- KNa2BaFeTi3Si4O18 (P1): r2SCAN+U largest atomic magnetic moment 3.91 μ_B, saturation magnetisation μ_0M_s 0.00 T, energy of the lowest non-ferromagnetic order relative to the ferromagnetic state -2 meV per magnetic atom